{"compound": "freestanding (001)-oriented rutile TiO2 (P42/mnm) film 10 cation layers thick", "system": "2×2 cell, with 2 × (O replaced by 2 F) on each face per 84 Å² cell", "method": "one-shot HSE06 on r²SCAN+rVV10 orbitals and geometries", "remark": "not checked against measurements; these methods wrongly put other TiO2 phases below rutile", "energy relative to the bulk rutile (P42/mnm) phase and free HF and H2O at 0 K [meV per cation]": 124.5}